Calculated properties

crystal	symmetry	theory	result
Mn5AuS8	F-43m	r²SCAN	DOS at E_F 0.45 per eV per atom
V2Ni3Rh3	Pmmm	r²SCAN	nearest-neighbour Ni–Ni distance 2.54 Å; first-neighbor distance r(V–Rh) 2.55 Å; first-neighbor distance r(Ni–Rh) 2.57 Å